Simulation summary

Calculations on a neutral missing iodine atom (v$_\text{I}$) (site 1 of 3) in Rb$_{2}$CoI$_{4}$ (space group P2$_{1}$/m, monoclinic) (28-atom cell, from the pure elements) with PBEsol yield a formation energy of 2.02 eV. Calculations on a neutral missing Cs atom in cesium magnesium bromide (space group P63/mmc) (30-atom cell, chemical potentials of the pure elements) with AM05 (remark: doubtful: it includes the strain energy of another functional's geometry) yield a formation energy of 4.79 eV. With r²SCAN, we obtain for a neutral missing molybdenum atom (v$_\text{Mo}$) in Ti$_{2}$MoAl$_{5}$ (space group P4/mmm, tetragonal) (32-atom cell, from the pure elements) a formation energy of 0.83 eV. With PET-OMAD-S (machine-learned potential), we obtain for a neutral missing phosphorus atom (v$_\text{P}$) (4-fold site) in Ca$_{2}$Pt$_{7}$ZnP$_{3}$ (space group I-4m2, tetragonal) (26-atom cell, from the pure elements) a formation energy of 3.07 eV. Calculations on a neutral copper-on-tin antisite defect (Cu$_\text{Sn}$) (next to 12 Cu, 1 Sc and 3 Sn) in ScCu$_{8}$Sn$_{3}$ (space group P3m1, trigonal) (36-atom cell, from the pure elements) with r²SCAN yield a formation energy of -0.47 eV. With r2SCAN+rVV10, we obtain for a neutral magnesium-on-manganese antisite defect (Mg$_\text{Mn}$) (site 1 of 2) in MgMn$_{2}$P$_{2}$O$_{8}$F$_{2}$ (space group P1, triclinic) (30-atom cell, from the pure elements) (remark: doubtful: it includes the strain energy of another functional's geometry) a formation energy of -1.72 eV. With PBEsol, we obtain for a neutral phosphorus-on-aluminum antisite defect (P$_\text{Al}$) (site 4 of 4) in In$_{2}$Al$_{4}$P$_{5}$Sb (space group Cm, monoclinic) (36-atom cell, from the pure elements) a formation energy of 2.69 eV. With optB86b-vdW, we obtain for a neutral missing selenium atom (v$_\text{Se}$) (site 3 of 3) in ordered PtSe$_{1.5}$Te$_{0.5}$ (space group P2/m, monoclinic) (24-atom cell, from the pure elements) (remark: doubtful: it includes the strain energy of another functional's geometry) a formation energy of 1.94 eV. Calculations on a neutral palladium-on-tellurium antisite defect (Pd$_\text{Te}$) in MgPd$_{5}$Te (space group P4/mmm, tetragonal) (28-atom cell, from the pure elements) with r²SCAN yield a formation energy of 2.58 eV. With r²SCAN, we obtain for a neutral missing iridium atom (v$_\text{Ir}$) in Ir$_{3}$Si$_{7}$ (space group Im-3m, cubic) (40-atom cell, Ir-rich) a formation energy of 5.19 eV. Calculations on a neutral missing O atom (3-fold site) in manganese tungstate (space group Cmcm) (36-atom cell, chemical potentials of the pure elements) with r²SCAN (remark: not the ground state) yield a formation energy of 5.59 eV. Calculations on a neutral Ga vacancy in ZrIn2Ga (space group P4/mmm) (32-atom cell, from the pure elements) with r²SCAN yield a formation energy of 0.62 eV. Calculations on a neutral missing strontium atom (v$_\text{Sr}$) in SrInGeH (space group P3m1, trigonal) (36-atom cell, from the pure elements) with PBEsol (remark: doubtful) yield a formation energy of 3.68 eV. With r²SCAN, we obtain for a neutral missing tantalum atom (v$_\text{Ta}$) in Ca$_{3}$ZrTa$_{3}$N$_{8}$ (space group R-3m, rhombohedral) (30-atom cell, from the pure elements) a formation energy of 10.00 eV. Calculations on a neutral Al vacancy in La3FeAl3Si2 (space group P31m) (27-atom cell, from the pure elements) with MACE-MPA-0 (machine-learned potential) yield a formation energy of 1.73 eV. With r2SCAN+rVV10, we obtain for a neutral Te vacancy in RbAg3Te2 (space group P-3m1) (36-atom cell, from the pure elements) (remark: doubtful: it includes the strain energy of another functional's geometry) a formation energy of 2.47 eV.